DFT results

r2SCAN run on Ta-Nb-Ru compound Ta₂NbRu₉ in Cmmm, No. 65, Pt-for-Ru substitution (site 2 of 4), 11.1% Pt doping finished: density of states within about 0.4 eV of the Fermi energy = 0.935 states/eV per atom
optB88-vdW run on Si₄Ge₃C in P4̄3m, No. 215, neutral C monovacancy, 64-atom host supercell finished: density of states within about 0.4 eV of the Fermi energy = 0.192 states/eV per atom
PBE run on CaGa2GeTe in P63mc, neutral Ge-on-Ga antisite (next to 1 Ga and 3 Te), 30-atom cell finished: density of states within about 0.4 eV of the Fermi energy = 0.152 states/eV per atom
LDA run on Ba-Ga-Au compound BaGaAu₄ in P6/mmm, No. 191 finished: density of states within about 0.4 eV of the Fermi energy = 0.278 states/eV per atom
rSCAN run on ruthenium rhodium oxide RuRhO₄ in P2₁/c, No. 14 finished: density of states within about 0.4 eV of the Fermi energy = 0.478 states/eV per atom
r2SCAN+rVV10 run on Pt-Co-Cu-Ni compound PtCoCu₄Ni₂ in P4/mmm, No. 123 finished: density of states within about 0.4 eV of the Fermi energy = 0.772 states/eV per atom, spin polarization near E_F = -40.76 %, maximum spin magnetic moment on a single atom = 2.120 μ_B
revPBE run on ordered Ta₀.₅Nb₀.₅Co₂ in P3̄m1, No. 164, Zr-for-Ta substitution, 25% Zr doping finished: density of states within about 0.4 eV of the Fermi energy = 1.448 states/eV per atom, spin polarization near E_F = -11.30 %, total spin magnetic moment of the cell = 8.64 μ_B, maximum spin magnetic moment on a single atom = 0.935 μ_B
r2SCAN run on rhodium silicide Rh₃Si₂ in P3̄m1, No. 164, Co-for-Rh substitution (12-fold site), 1 of 18 replaced finished: density of states within about 0.4 eV of the Fermi energy = 0.232 states/eV per atom
SCAN run on strontium aluminum silicide SrAlSi in P6̄m2, No. 187, Bi-for-Si substitution, 1 of 8 replaced finished: density of states within about 0.4 eV of the Fermi energy = 0.399 states/eV per atom
GFN1-xTB (tight binding) run on zirconium molybdenum titanium sulfide ZrMoTi₆S₁₆ in Immm, No. 71 (remark: doubtful: it relaxed to a cell whose proportions differ from the given one's by over 8%) finished: density of states within about 0.4 eV of the Fermi energy = 0.629 states/eV per atom, mixing energy relative to ZrTi₃S₈ and MoTi₃S₈ in the Cmmm structure = -5.768 meV per atom
PBE run on Ba2TiNbO6 in P4/mmm, La substituting for Ba, 1 in 6 finished: density of states within about 0.4 eV of the Fermi energy = 0.252 states/eV per atom
WC run on sodium platinum boride NaPt₃B in P6/mmm, No. 191, neutral Na monovacancy (14-fold site), 30-atom host supercell finished: density of states within about 0.4 eV of the Fermi energy = 0.301 states/eV per atom
LDA run on AgAlTe2 in R-3m, Bi substituting for Te, 1 in 14 finished: density of states within about 0.4 eV of the Fermi energy = 0.368 states/eV per atom
PBE run on fluorite-type cobalt disilicide finished: density of states within about 0.4 eV of the Fermi energy = 0.363 states/eV per atom
PBEsol run on Pt-Cu-Ni compound PtCuNi in F4̄3m, No. 216, neutral Pt monovacancy, 24-atom host supercell (remark: doubtful) finished: density of states within about 0.4 eV of the Fermi energy = 1.350 states/eV per atom, spin polarization near E_F = -47.57 %, total spin magnetic moment of the cell = 6.713 μ_B
PBEsol run on Sr3NbTi2O9 in P4/mmm, Sc substituting for Sr (site 1 of 2), 1 in 6 (remark: doubtful: the average over energy may be far from the value at the Fermi level itself, and can even change the other way) finished: density of states within about 0.4 eV of the Fermi energy = 0.275 states/eV per atom
WC run on hafnium zirconium carbide Hf₂Zr₂C₃ in R3m, No. 160, neutral C monovacancy (site 2 of 3), 28-atom host supercell finished: density of states within about 0.4 eV of the Fermi energy = 0.442 states/eV per atom
PBEsol run on Li-Ca compound Li₂Ca in Fd3̄m, No. 227, neutral H at an interstitial site, 24-atom host supercell finished: density of states within about 0.4 eV of the Fermi energy = 0.714 states/eV per atom
PBE run on ordered Si₀.₅Sn₀.₅ in P3m1, No. 156, P-for-Sn substitution (next to 4 Sn), 1 of 12 replaced finished: density of states within about 0.4 eV of the Fermi energy = 0.211 states/eV per atom
AM05 run on tantalum niobium carbide TaNb₃C₃ in R3m, No. 160, vanadium-for-Ta substitution, 1 of 4 replaced finished: density of states within about 0.4 eV of the Fermi energy = 0.411 states/eV per atom
LDA run on ordered NiGe₀.₂₅Si₀.₇₅ in Pm, No. 6 finished: density of states within about 0.4 eV of the Fermi energy = 0.270 states/eV per atom
PBE run on Sn₂Si₃C₄Ge in P3m1, No. 156, neutral Si monovacancy (next to 4 C), 40-atom host supercell finished: density of states within about 0.4 eV of the Fermi energy = 0.141 states/eV per atom
SCAN run on cobalt platinum palladium silicide Co₂PtPdSi₂ in P4̄m2, No. 115, In-for-Pd substitution, 1 of 4 replaced finished: density of states within about 0.4 eV of the Fermi energy = 0.348 states/eV per atom
PBEsol run on mercury barium copper oxide HgBa₂CuO₄ in P4/mmm, No. 123, Bi-for-Cu substitution, 1 of 4 replaced (remark: doubtful) finished: density of states within about 0.4 eV of the Fermi energy = 0.223 states/eV per atom
PBEsol run on ordered Ge₀.₂₅Sn₀.₇₅ in P2/m, No. 10 finished: density of states within about 0.4 eV of the Fermi energy = 0.119 states/eV per atom
r2SCAN run on BaZrTe6 in Amm2 finished: density of states within about 0.4 eV of the Fermi energy = 0.349 states/eV per atom
PBEsol run on ordered Sn₀.₅Ge₀.₅ in F4̄3m, No. 216, neutral F at an interstitial site, 32-atom host supercell (remark: doubtful) finished: density of states within about 0.4 eV of the Fermi energy = 0.131 states/eV per atom
PW91 run on fcc elemental silver, substitutional Pt, 1 of 27 replaced (remark: doubtful) finished: density of states within about 0.4 eV of the Fermi energy = 0.238 states/eV per atom
LDA (VWN) run on delta′-niobium mononitride in P6₃/mmc, No. 194, Ti-for-Nb substitution, 25% Ti doping finished: density of states within about 0.4 eV of the Fermi energy = 0.321 states/eV per atom
PBEsol run on ScS (scandium monosulfide) in Immm, No. 71 finished: density of states within about 0.4 eV of the Fermi energy = 0.498 states/eV per atom
PBE run on TaMo2Cu2Al6 in Cm, neutral Cu-on-Al antisite (next to 5 Al, 3 Cu, 2 Mo and 2 Ta), 33-atom cell finished: density of states within about 0.4 eV of the Fermi energy = 0.506 states/eV per atom
PBEsol run on Nb-W-Al compound NbWAl₆ in P4/mmm, No. 123 (remark: doubtful) finished: density of states within about 0.4 eV of the Fermi energy = 0.374 states/eV per atom